Simulation summary

| crystal | symmetry | case | theory | remark | result |
|---|---|---|---|---|---|
| amorphous 2:3:1 indium-gallium-zinc oxide | - | In atom (bonded to 6 O; to 5 O without the defect; 2.76 Å from the defect) at interstitial H (charge -1; as a hydroxyl; nearest metals Zn at 2.5 Å, Ga at 2.6 Å, In at 2.8 Å, In at 2.9 Å and In at 3.0 Å) | r2SCAN | such values missed their lab check, which had only other elements; a learned potential made the glass; metals trap two of the electrons, and in HSE06 such forms are almost never as stable as charge +1; includes a lasting rearrangement of the glass | nuclear quadrupole interaction constant C_Q(¹¹⁵In) -112 MHz; EFG asymmetry parameter η 0.53 |
| polar o-phase ZrO2 (Pca2_1) doped with Sc on 6.25% of cation sites, with 1.56% of the O sites vacant for charge compensation and a further 1.56% vacant uncompensated | - | stress-free, single Zr30Sc2O62 special quasirandom structure, collective polarization reversal through the nonpolar tetragonal intermediate | r²SCAN+rVV10 | this method missed its lab check; real films switch at far lower fields | forward intrinsic coercive field (maximum-slope estimate from the switching path) 8.4 MV/cm; intrinsic coercive field from the maximum slope of the switching path, backward 7.7 MV/cm |
| thermal ALD of molybdenum films on Mo(110) from MoCl4, with CH3OH as the second reactant | - | doses: 10 Pa for 2 s then 100 Pa for 10 s, with 5 s purges | a mean-field microkinetic model on r²SCAN+rVV10//rev-vdW-DF2 (worse than guessing on published processes) | this model missed its lab check; saturation is unsure, as dense layers rebuild the surface; no growth of Mo; that may be false, as this functional puts deposition too far uphill | net per-cycle Mo growth at 100 °C 0.00 atoms/nm²; net per-cycle Mo growth at 200 °C 0.00 atoms/nm²; net per-cycle Mo growth at 300 °C 0.00 atoms/nm² |
| gaseous AsH | - | name: arsenic monohydride | binary-encounter-Bethe (BEB) theory on Hartree-Fock orbitals with an ωB97M-V threshold | not checked against measurements | electron-impact TICS at 10 eV 0.136 Å²; electron-impact TICS at 12 eV 0.661 Å²; electron-impact TICS at 15 eV 1.64 Å²; electron-impact TICS at 20 eV 2.84 Å²; electron-impact TICS at 30 eV 4.18 Å²; electron-impact TICS at 50 eV 4.82 Å² |
| underdense amorphous InGaZnO4 of density 4.75 g/cm³ | - | O atom (of those within 4 Å) whose 1s level changes most at an O vacancy (charge 0) | LAK with a full core hole on r²SCAN geometries | such values missed their lab check; a learned potential made the glass; some sites aren't minima in HSE06; some sites include a lasting rearrangement of the glass | onset energy E_onset of the O K absorption edge at 0.25 Mb (average of 15 site values, 1 eV broadening, calibrated against the measured ZnO peak) 531.46 eV; O K-edge onset (σ = 0.25 Mb, 1 eV broadening, calibrated to expt. ZnO peak, min. of 15 sites) 530.70 eV; maximum O K-edge absorption onset over 15 sites (cross-section threshold 0.25 Mb, 1 eV broadening, calibrated to the measured ZnO peak) 531.93 eV; 1σ scatter of the O K-edge XAS onset over 15 sites 0.35 eV; ⟨E_onset⟩ of O K-edge XAS over the 3 sites bound to 2 In and 1 Ga (σ = 0.25 Mb, 1 eV smearing, energy scale set by the measured ZnO peak) 531.61 eV; average K-edge X-ray absorption threshold of the 4 oxygen sites bound to 1 In, 1 Ga and 1 Zn, taken where the cross section reaches 0.25 Mb with 1 eV broadening and calibration against the measured peak of ZnO 531.17 eV |
| CeO2 | #225 | fluorite structure, uniaxial tension along [110], all other stress components relaxed | PBEsol | - | tensile Cauchy stress σ at a strain of 1% 1.77 GPa; tensile Cauchy stress σ at a strain of 2.5% 4.15 GPa; tensile Cauchy stress σ at a strain of 5% 7.64 GPa; tensile Cauchy stress σ at a strain of 7.5% 10.5 GPa; tensile Cauchy stress σ at a strain of 10% 12.9 GPa; tensile Cauchy stress σ at a strain of 12.5% 14.8 GPa |
| initially bare NiSi(010), in the setting Pnma, whose b is the shortest axis, after adsorbing 14.2 Cl per nm² | - | removal of one surface atom as Ni(g), 1.13 nm² cell | RPBE//r²SCAN+rVV10 | not checked against measurements; a rebuilt layer, which a real surface needn't reach; an upper bound; the starting surface has a lower form | energy of removal at the most favourable site found, using surface ligands where any are needed 4.50 eV |
| AlN, layered hexagonal, buckling suppressed by constraint, La dopant on 16.7% of cation sites | - | zero pressure, one Al40La8N48 SQS | HSE06 on r²SCAN+rVV10 geometries | not checked against measurements | energy above the wurtzite phase 324.2 meV per formula unit |